Calculated properties

Calculations on Sr7Mn2O10 (R-3m, #166) with DFT (r2SCAN) yield a formation energy of -2.74 eV/atom.
Calculations on LiNiSn (P63/mmc, #194) with a learned potential, on a structure that the potential relaxed and DFT didn't yield a volume by a learned potential, on a structure that it relaxed and DFT didn't of 15.01 Å³ per atom, a formation energy by a learned potential, on a structure that it relaxed and DFT didn't of -0.354 eV per atom and an energy above rivals by a learned potential, on a structure that it relaxed and DFT didn't of 27 meV per atom.